Calculated properties

Q: What does PET-MAD-S 1.6+D3(BJ) (machine-learned potential) give for the lithium magnesium fluoride Li2MgF4 [#65]?
A: The lowest optical phonon at the zone centre (negative if imaginary) is 72.73 cm⁻¹.

Q: What does DFT-LDA give for the iron nickel sulfide FeNi3S4 [#215] (remark: doubtful: it includes the strain energy of another functional's geometry)?
A: The formation energy is -0.59 eV per atom.

Task: estimate the r2SCAN meta-GGA result for ScGa2BN4 [R3m].
Answer: volume 10.8 Å³ per atom

Task: estimate the r2SCAN+D3(BJ) result for Mo3WS4Se2Te2 [#156] (P3m1 order with 4% unlike pairs).
Answer: density 6.939 g/cm³, mean distance to the nearest neighbour 2.509 Å, lattice constant a 3.283 Å and lattice constant c 51.95 Å

Task: estimate the r2SCAN+D3(BJ) result for CClN [#107] (at 2 GPa).
Answer: calculated band gap 5.18 eV

Task: estimate the GFN1-xTB (tight binding) result for a 2D slab of tungsten disulfide.
Answer: lowest optical phonon at the zone centre (negative if imaginary) 308.4 cm⁻¹

Task: estimate the r2SCAN+D3(BJ) result for the lanthanum aluminum hafnium oxide La3Al15Hf5O37 [#9] (remark: doubtful: the cell isn't fully relaxed).
Answer: mean electron effective mass 4.29 electron masses

Task: estimate the r2SCAN meta-GGA result for the Pt-Co-Ni-Al compound PtCoNi2Al4 [#38] (remark: doubtful: it includes the strain energy of another functional's geometry).
Answer: formation energy -0.74 eV per atom

Q: What does DFT (PBEsol) give for the Fe-Co-Al compound Fe4CoAl2 [#166] (at 6 GPa) (remark: doubtful: the average over energy may be far from the value at the Fermi level itself, and can even change the other way)?
A: The density of states within about 0.2 eV of the Fermi level is 0.829 states/eV per atom.

Q: What does DFT (PBEsol) give for the W-Ni compound WNi3 [#194] (+3.6% biaxial strain in the (11-20) plane, other dimensions held)?
A: The reflectance at 589 nm is 67.63 %, the refractive index at 589 nm is 4.370, the extinction coefficient at 589 nm is 5.017, the refractive index at 193 nm is 1.067 and the extinction coefficient at 193 nm is 1.988.

Q: What does r2SCAN+rVV10 give for the Ga-Mg-Bi compound Ga2Mg5Bi [#139]?
A: The density of states within about 0.2 eV of the Fermi level is 0.373 states/eV per atom.

Q: What does DFT (PBEsol) give for C14H18Br2At2N2 [#2] (at 1.5 GPa) (remark: doubtful)?
A: The mean electron effective mass is 4.31 electron masses.